First-principles data

Crystal & Case & Functional & Remark & Solute segregation energy to the energetically preferred site from a substitutional site in bulk NiAl (negative if bound) [eV] \\
\hline
Co-for-Ni substitution at the Σ5 (310)[001] symmetric tilt grain boundary in NiAl of CsCl type & 0.78 nm² per solute atom & RPBE & not checked against measurements & 0.02 \\